We ran HSE06 on r2SCAN geometries on an O atom (bonded to 1 In and 2 Ga; 2.59 Å from the defect) at an O vacancy holding one H (charge -1; as H on metal; the missing O was bonded to 1 In and 2 Ga; nearest metals Ga at 1.4 Å, In at 1.9 Å, Ga at 2.1 Å, In at 3.4 Å and Ga at 3.5 Å) in a-In–Ga–Zn–O with cation ratio In:Ga:Zn = 1:4:1 (remark: such values missed their lab check; a learned potential made the glass; metals trap two of the electrons, and in HSE06 such forms are almost never as stable as charge +1) and found that its oxygen-17 quadrupolar coupling C_Q is 5.59 MHz. When an O atom (bonded to 1 In, 1 Ga and 1 Zn; to 1 In, 1 Ga and 2 Zn without the defect; 3.60 Å from the defect) at an O vacancy holding one H (charge +1; as H on metal; the missing O was bonded to 1 Ga and 2 Zn; nearest metals Zn at 1.9 Å, Zn at 2.1 Å, Ga at 2.1 Å, Zn at 2.8 Å and In at 3.3 Å) in amorphous InGaZnO4 is calculated with LAK on r2SCAN geometries (remark: such values missed their lab check; a learned potential made the glass; includes a lasting rearrangement of the glass), the oxygen-17 quadrupolar coupling C_Q is 5.28 MHz. We ran LAK on r2SCAN geometries on an O atom (bonded to 1 Ga and 3 Zn; 3.95 Å from the defect) at interstitial H (charge -1; as a hydroxyl; nearest metals Zn at 2.3 Å, Zn at 2.5 Å, In at 2.6 Å, In at 2.6 Å and In at 2.9 Å) in amorphous In-Ga-Zn oxide (In:Ga:Zn = 3:1:2) (remark: such values missed their lab check; a learned potential made the glass; it may ionize in a larger cell; metals trap two of the electrons, and in HSE06 such forms are almost never as stable as charge +1) and found that its oxygen-17 quadrupolar coupling C_Q is 1.08 MHz. When an O atom (bonded to 3 In and 1 Zn; 2.68 Å from the defect) at an O vacancy holding one H (charge +1; as H on metal; the missing O was bonded to 3 In and 1 Zn; nearest metals Zn at 1.6 Å, In at 2.1 Å, In at 2.6 Å, Zn at 3.0 Å and In at 3.0 Å) in amorphous In-Ga-Zn oxide (In:Ga:Zn = 5:1:3) is calculated with LAK on r2SCAN geometries (remark: such values missed their lab check; a learned potential made the glass), the oxygen-17 quadrupolar coupling C_Q is 1.61 MHz. When an O atom (bonded to 3 In; 3.26 Å from the defect) at interstitial H (charge -1; as a hydroxyl; nearest metals In at 2.7 Å, In at 2.7 Å, Ga at 2.9 Å, In at 3.0 Å and In at 3.0 Å) in a-InGaO (In:Ga = 1:1) is calculated with HSE06 on r2SCAN geometries (remark: such values missed their lab check; a learned potential made the glass; metals trap two of the electrons, and in HSE06 such forms are almost never as stable as charge +1), the oxygen-17 quadrupolar coupling C_Q is 5.01 MHz. When an O atom (bonded to 3 Ga at 1.84 to 2.02 Å) in a-GaZnO (Ga:Zn = 5:1) (undefected host, quenched structure no. 1) is calculated with LAK on r2SCAN geometries (remark: such values missed their lab check; a learned potential made the glass), the oxygen-17 quadrupolar coupling C_Q is -5.03 MHz. We ran LAK on r2SCAN geometries on an O atom (bonded to 1 In and 2 Ga; 3.34 Å from the defect) at an O vacancy holding one H (charge +1; as H on metal; the missing O was bonded to 3 Ga; nearest metals Ga at 1.7 Å, Ga at 2.7 Å, Zn at 3.2 Å, Ga at 3.3 Å and Zn at 3.5 Å) in amorphous In-Ga-Zn oxide (In:Ga:Zn = 1:2:1) (remark: such values missed their lab check; a learned potential made the glass) and found that its oxygen-17 quadrupolar coupling C_Q is 4.35 MHz. We ran DFT (r2SCAN) on an O atom (bonded to 2 In and 2 Zn at 1.97 to 2.31 Å) in a-In–Ga–Zn–O with cation ratio In:Ga:Zn = 4:2:3 (undefected host, quenched structure no. 4) (remark: such values missed their lab check; a learned potential made the glass) and found that its oxygen-17 quadrupolar coupling C_Q is 2.72 MHz and its EFG asymmetry parameter η is 0.42. We ran LAK on r2SCAN geometries on an O atom (bonded to 2 In and 1 Ga at 1.86 to 2.18 Å) in a-In–Ga–Zn–O with cation ratio In:Ga:Zn = 2:1:1 (undefected host, quenched structure no. 3) (remark: such values missed their lab check; a learned potential made the glass) and found that its oxygen-17 quadrupolar coupling C_Q is -4.33 MHz. When an O atom (bonded to 3 Ga at 1.87 to 1.96 Å) in amorphous Ga2O3 (undefected host, quenched structure no. 2) is calculated with DFT (r2SCAN) (remark: such values missed their lab check; a learned potential made the glass), the oxygen-17 quadrupolar coupling C_Q is 5.54 MHz and the EFG asymmetry parameter η is 0.54. We ran r2SCAN with semicore states on an O atom (bonded to 4 In and 1 Zn at 2.03 to 2.58 Å) in amorphous In-Zn oxide (In:Zn = 5:1) (defect-free, quenched sample 2) (remark: such values missed their lab check; a learned potential made the glass) and found that its oxygen-17 quadrupolar coupling C_Q is -0.77 MHz. We ran LAK on r2SCAN geometries on an O atom (bonded to 3 Zn; 3.59 Å from the defect) at an O vacancy holding one H (charge +1; as H on metal; the missing O was bonded to 2 Ga and 1 Zn; nearest metals Ga at 1.8 Å, Zn at 2.3 Å, Ga at 2.3 Å, Zn at 3.1 Å and Ga at 3.1 Å) in a-In–Ga–Zn–O with cation ratio In:Ga:Zn = 1:3:6 (remark: such values missed their lab check; a learned potential made the glass) and found that its oxygen-17 quadrupolar coupling C_Q is 4.27 MHz. We ran DFT (r2SCAN) on an O atom (bonded to 3 In and 1 Zn; 3.40 Å from the defect) at interstitial H (charge -1; as a hydroxyl; nearest metals In at 2.6 Å, In at 2.6 Å, Zn at 2.7 Å, In at 2.7 Å and In at 2.9 Å) in a-InZnO (In:Zn = 1:1) (remark: such values missed their lab check; a learned potential made the glass; it may ionize in a larger cell; metals trap two of the electrons, and in HSE06 such forms are almost never as stable as charge +1) and found that its oxygen-17 quadrupolar coupling C_Q is -1.69 MHz and its EFG asymmetry parameter η is 0.88. When an O atom (bonded to 2 In and 1 Ga; 3.00 Å from the defect) at an O vacancy holding two H (charge +2; as one H on metal and a hydroxyl; the missing O was bonded to 2 In and 1 Ga; nearest metals Ga at 1.9 Å, In at 2.1 Å, In at 2.2 Å, Ga at 3.2 Å and Ga at 3.2 Å) in a-In–Ga–Zn–O with cation ratio In:Ga:Zn = 1:3:2 is calculated with LAK on r2SCAN geometries (remark: such values missed their lab check; a learned potential made the glass), the oxygen-17 quadrupolar coupling C_Q is 5.33 MHz. We ran DFT (r2SCAN) on an O atom (bonded to 2 Ga; to 2 Ga and 1 Zn without the defect; 1.34 Å from the defect) at interstitial H (charge -1; as a hydroxyl; nearest metals Zn at 2.3 Å, Ga at 2.4 Å, Ga at 2.4 Å, In at 2.8 Å and In at 2.9 Å) in amorphous In-Ga-Zn oxide (In:Ga:Zn = 2:2:1) (remark: such values missed their lab check; a learned potential made the glass; it may ionize in a larger cell; metals trap two of the electrons, and in HSE06 such forms are almost never as stable as charge +1) and found that its oxygen-17 quadrupolar coupling C_Q is -6.11 MHz and its EFG asymmetry parameter η is 0.27. We ran LAK on r2SCAN geometries on an O atom (bonded to 1 In and 2 Ga; to 2 In and 1 Ga without the defect; 2.92 Å from the defect) at interstitial H (charge -1; as a hydroxyl; nearest metals Ga at 2.5 Å, In at 2.6 Å, In at 2.9 Å, Ga at 3.0 Å and In at 3.1 Å) in amorphous In-Ga oxide (In:Ga = 3:1) (remark: such values missed their lab check; a learned potential made the glass; metals trap two of the electrons, and in HSE06 such forms are almost never as stable as charge +1) and found that its oxygen-17 quadrupolar coupling C_Q is 5.13 MHz. We ran LAK on r2SCAN geometries on an O atom (bonded to 3 In and 1 Zn; 3.51 Å from the defect) at interstitial H (charge -1; as a hydroxyl; nearest metals Zn at 2.3 Å, Zn at 2.4 Å, In at 2.5 Å, In at 2.7 Å and In at 3.3 Å) in a-In–Ga–Zn–O with cation ratio In:Ga:Zn = 2:1:2 (remark: such values missed their lab check; a learned potential made the glass; metals trap two of the electrons, and in HSE06 such forms are almost never as stable as charge +1; includes a lasting rearrangement of the glass) and found that its oxygen-17 quadrupolar coupling C_Q is -2.63 MHz. We ran DFT (r2SCAN) on an O atom (bonded to 2 Ga and 1 Zn; 2.48 Å from the defect) at interstitial H (charge -1; as H on metal; nearest metals Ga at 1.5 Å, Ga at 2.3 Å, Zn at 2.5 Å, Zn at 3.0 Å and Ga at 3.1 Å) in amorphous In-Ga-Zn oxide (In:Ga:Zn = 1:1:4) (remark: such values missed their lab check; a learned potential made the glass; usually not the lowest form at this charge) and found that its oxygen-17 quadrupolar coupling C_Q is 6.15 MHz and its EFG asymmetry parameter η is 0.24. When an O atom (bonded to 1 Ga and 2 Zn; 3.10 Å from the defect) at an O vacancy holding one H (charge +1; as H on metal; the missing O was bonded to 2 Ga and 2 Zn; nearest metals Zn at 1.6 Å, Zn at 1.9 Å, Ga at 3.1 Å, Zn at 3.1 Å and Ga at 3.2 Å) in a-GaZnO (Ga:Zn = 1:1) is calculated with DFT (r2SCAN) (remark: such values missed their lab check; a learned potential made the glass; includes a lasting rearrangement of the glass), the oxygen-17 quadrupolar coupling C_Q is 3.97 MHz and the EFG asymmetry parameter η is 0.57. We ran HSE06 on r2SCAN geometries on an O atom (bonded to 2 In, 1 Ga and 1 Zn at 1.86 to 2.30 Å) in a-In–Ga–Zn–O with cation ratio In:Ga:Zn = 2:3:1 (undefected host, quenched structure no. 1) (remark: such values missed their lab check; a learned potential made the glass) and found that its oxygen-17 quadrupolar coupling C_Q is -1.35 MHz. We ran HSE06 on r2SCAN geometries on an O atom (bonded to 1 In, 1 Ga and 1 Zn; to 2 In and 1 Zn without the defect; 3.98 Å from the defect) at an O vacancy (charge 0; the missing O was bonded to 2 In and 1 Ga; nearest metals In at 2.0 Å, In at 2.4 Å, Ga at 2.6 Å, Zn at 3.1 Å and In at 3.8 Å) in a-In–Ga–Zn–O with cation ratio In:Ga:Zn = 1:1:2 (remark: such values missed their lab check; a learned potential made the glass) and found that its oxygen-17 quadrupolar coupling C_Q is 4.59 MHz.